First-principles data

When Pt3Cu4Al (R3m) is calculated with r²SCAN, the lattice parameter a is 2.722 Å, the c is 50.54 Å, the ρ_calc is 13.31 g/cm3, the mean nearest-neighbor separation is 2.559 Å and the minimum distance between any two atoms is 2.494 Å.